[HSE06 hybrid DFT] Al8 As3 P1 Sb4 [I-4m2] (remark: doubtful: it includes the strain energy of another functional's geometry): energy relative to the composition-weighted average of Al2AsSb and Al2PSb in their P-4m2 forms = 1.375 meV/atom